Computed values

Ba2Pd3PtTl2In2(013) (Pm, monoclinic) by r2SCAN -> surface energy 0.7 J/m²